Computed values

When RbMgP [P4/nmm] is calculated with PBEsol, the calculated electronic band gap is 1.57 eV.
We ran LDA on orthorhombic Zn₃Mg₂S₅ [No. 44] (remark: doubtful: it includes the strain energy of another functional's geometry) and found that its ΔHf is -1.11 eV/atom.
When a neutral Sn vacancy (site 1 of 3) in orthorhombic Sn₃Cu₄Au [No. 25] (32-atom cell, from the pure elements) is calculated with r2SCAN, the formation energy is 1.67 eV.
When a Hf-for-Cd substitution in hawleyite (cadmium monosulfide) (1 in 16) is calculated with r2SCAN, the a is 5.904 Å, the mean dopant-site bond length (CN = 4) is 2.447 Å and the change in average atomic volume is 1.347 %.
We ran r2SCAN on Sr2NiO3Cl [P4/nmm] and found that its calculated electronic band gap is 0.00 eV.
When a neutral Ge vacancy (site 2 of 3) in tetragonal Au₃NiLa₂Ge₄ [No. 115] (30-atom cell, from the pure elements) is calculated with GAM (remark: doubtful: it includes the strain energy of another functional's geometry), the formation energy is 0.03 eV.
We ran PBEsol on a neutral Cs vacancy in tetragonal Cs₄O₅At [No. 79] (30-atom cell, from the pure elements) and found that its formation energy is 2.69 eV.
When a B-for-Si substitution in magnesium metasilicate post-perovskite (1 in 12) is calculated with PBEsol, the total magnetic moment per cell is 1 Bohr magnetons and the maximum atom-resolved spin moment is 0.324 Bohr magnetons.
We ran r²SCAN+SOC on the (100) surface of La5P4As [Immm] (8.5 Å film) and found that its calculated electronic band gap is 0.46 eV.
When a neutral Sb vacancy in La2YSb2 [P4/mbm] (30-atom cell) is calculated with PBEsol, the density of states within about 0.4 eV of the Fermi energy is 1.028 states/eV per atom.
We ran mBEEF on a neutral N vacancy in orthorhombic Al₄NP₃ [No. 38] (32-atom cell, from the pure elements) (remark: doubtful: it includes the strain energy of another functional's geometry) and found that its formation energy is 3.75 eV.
We ran PBEsol on a neutral Ga vacancy in tetragonal GaNi₆Fe [No. 123] (32-atom cell) and found that its density of states within about 0.4 eV of the Fermi energy is 0.918 states/eV per atom, its spin polarisation of the electronic states near the Fermi level is -35.71 %, its total magnetic moment per cell is 22.18 Bohr magnetons and its maximum atom-resolved spin moment is 2.809 Bohr magnetons.